## Tc6CoIr3 in P21/m
DFT (r2SCAN) results
shear modulus: 191 GPa
E: 480 GPa

## Fe<sub>2</sub>RhBO<sub>6</sub> in P2<sub>1</sub>/c
r²SCAN+U results
shear modulus: 94 GPa
E: 246 GPa

## CaNdSc<sub>4</sub>O<sub>8</sub> in P2<sub>1</sub>/c
DFT (r2SCAN) results
shear modulus: 90 GPa
E: 229 GPa

## Ga3Al5O12 in C2/m
DFT (r2SCAN) results
shear modulus: 103 GPa
E: 266 GPa

## Li4NiSn4O12 in C2/m
DFT (r2SCAN) results
shear modulus: 57 GPa
E: 144 GPa

## TbMoSi in Pmmn
DFT (r2SCAN) results
shear modulus: 61 GPa
E: 155 GPa

## TaMo<sub>2</sub>O<sub>8</sub> in Cm
r²SCAN+U+rVV10 results
shear modulus: 30 GPa
E: 65 GPa

## La<sub>4</sub>Ni<sub>2</sub>GaSi<sub>3</sub>BrF in R3m
r²SCAN+rVV10 results
shear modulus: 31 GPa
E: 81 GPa

## Li<sub>5</sub>V<sub>12</sub>O<sub>30</sub> in P2/m
DFT (r2SCAN) results
shear modulus: 41 GPa
E: 108 GPa

## ZrNb<sub>3</sub>C<sub>4</sub> in R-3m
DFT (r2SCAN) results
shear modulus: 205 GPa
E: 498 GPa

## NaTl (sodium thallide) in P4/mmm
DFT (r2SCAN) results
shear modulus: 6 GPa
E: 16 GPa

## CaNi<sub>3</sub>ZnC in P6/mmm
DFT (r2SCAN) results
shear modulus: 63 GPa
E: 163 GPa

## Na<sub>2</sub>B<sub>5</sub>C<sub>2</sub>N<sub>3</sub> in C222<sub>1</sub>
DFT (r2SCAN) results
shear modulus: 76 GPa
E: 186 GPa

## Al2GeO4 in Ama2
DFT (r2SCAN) results
shear modulus: 36 GPa
E: 91 GPa

## AuIn<sub>11</sub>Si<sub>12</sub>Se<sub>36</sub> in C2
r²SCAN+rVV10 results
shear modulus: 18 GPa
E: 45 GPa

## rocksalt strontium oxide in Fm-3m
DFT (r2SCAN) results
shear modulus: 60 GPa
E: 148 GPa
observed: shear modulus 59 GPa (rocksalt), Young's modulus 146.9 GPa (240 K, Hill average of single-crystal elastic constants)